Computed values

PBEsol+DMFT run on tetragonal AgPd₂Cr [P4/mmm], at 16 GPa finished: largest lasting moment of a d shell in the paramagnet = 4.114 μB, largest instantaneous moment of a d shell = 4.236 μB
PBEsol run on trigonal Gd₂CN₂O₂ [P3̄m1] (remark: doubtful) finished: mean electron effective mass = 7.35 m_e
HSE06 run on Cu4Ge2TeSSe4 [Cm] finished: lattice constant a = 6.879 Å, lattice constant b = 11.83 Å, lattice constant c = 13.06 Å, density = 5.467 g/cm³, mean distance to the nearest neighbour = 2.371 Å, β of the conventional cell = 90.14 °
LC-ωPBE run on BaScO6I [P312], on the lattice of BaGdO6I finished: calculated smallest direct gap = 9.156 eV